DFT results

the tetragonal Nb5Ge3(211) surface was studied in r²SCAN, where its work function equals 4.3 eV.
the CaIrSn2(112) surface (Cmcm, #63) was studied in r²SCAN, where its work function equals 3.9 eV.
CoTi3Se6 (R-3) was studied in r²SCAN (remark: the magnetic order is undecided), where its total magnetic moment per atom equals 0.0 μB/atom.
chalcopyrite LiGaTe2 (I-42d) was studied in TASK, where its calculated E_g^dir − E_g (TASK) equals 0.22 eV.